Computed values

Task: estimate the HSE06 result for wz-Al$_{0.83}$Sc$_{0.17}$N with a cation-site Lu concentration of 12.5% (relaxed lattice parameters and positions (zero stress), one Al$_{34}$Sc$_{8}$Lu$_{6}$N$_{48}$ SQS, no configurational averaging) (remark: the same calculation in r2SCAN+rVV10 missed its lab check).
Answer: thickness-mode electromechanical coupling coefficient kt² 17.8 %